At the r²SCAN level, Y9Mg5Ni4 (space group No. 123) shows a formation energy of -0.2 eV per atom. According to r²SCAN, SrRh12B6 (space group No. 166) has a formation energy of -0.4 eV per atom. At the r²SCAN level, LaScPt2 (space group Amm2) shows a formation energy of -1.2 eV per atom. According to r²SCAN, Ca2Ir2GaGe3 (space group No. 8) has a formation energy of -0.6 eV per atom. According to r²SCAN, Zr11Co4Ga9 (space group No. 65) has a formation energy of -0.5 eV per atom. At the r²SCAN+rVV10 level, SrLa4Y3Se8 (space group No. 166) shows a formation energy of -2.2 eV per atom. At the r²SCAN level, SnO(SO4) (space group No. 15) shows a formation energy of -1.5 eV per atom. At the r²SCAN level, Sc2FeCo3 (space group No. 166) shows a formation energy of -0.3 eV per atom. At the r²SCAN level, MgPd4P2 (space group No. 65) shows a formation energy of -0.6 eV per atom. At the r²SCAN+rVV10 level, C10H10BaO8S2 (space group No. 15) shows a formation energy of -0.8 eV per atom. At the r²SCAN level, Y2NiRuGa4 (space group No. 38) shows a formation energy of -0.6 eV per atom. According to r²SCAN+rVV10, CsYInSe3 (space group No. 11) has a formation energy of -1.5 eV per atom. At the r²SCAN+rVV10 level, Sr2Ca2SbAsO (space group I4mm) shows a formation energy of -2.0 eV per atom. At the r²SCAN+U level, Na2CrF4 (space group No. 14) shows a formation energy of -2.9 eV per atom. At the r²SCAN level, Tl2MnTi2S6 (space group C2/m) shows a formation energy of -1.2 eV per atom. According to r²SCAN, Cu2Au2Sn (space group No. 127) has a formation energy of 0.0 eV per atom.